Simulation summary

[GGA-PBEsol] trigonal Al₃BN₂P₂ (P3m1, no. 156): elastic Debye temperature = 709.9 K
[HSE06 hybrid DFT] rhombohedral CsHSe (R3m, no. 160), (11-20)-oriented surface, film thickness 11.2 Å: calculated band gap = 3.66 eV
[HISS] orthorhombic Sc₂Se₂Te (Immm, no. 71), Bi on the Te site, 1 of 9 replaced: calculated widest gap near the Fermi level = 1.087 eV, calculated gap between filled and empty levels = 1.087 eV, net spin moment of the cell = 1 μB, largest spin moment on one atom = 0.418 μB
[r2SCAN meta-GGA] monoclinic Rb₄Au₂O (C2/m, no. 12): formation energy = -0.63 eV per atom
[TASK] alpha-TeO₂, Mo on the Te site, doped with 25% molybdenum: net spin moment of the cell = 2.005 μB, largest spin moment on one atom = 1.767 μB
[r2SCAN+SOC] tetragonal Co₄Zn (I4/m, no. 87): density of states within about 0.2 eV of the Fermi level = 0.703 states/eV per atom, largest spin moment on one atom = 1.798 μB, largest orbital moment on one atom, in size = 0.074 μB
[HISS] monoclinic Zr₈C₃N₂ (C2/m, no. 12), (110)-oriented surface, film thickness 16.7 Å: work function = 3.11 eV
[MACE-MPA-0 (machine-learned potential)] hexagonal Sc₃RuCoGa₄ (P-6, no. 174): formation energy = -0.62 eV per atom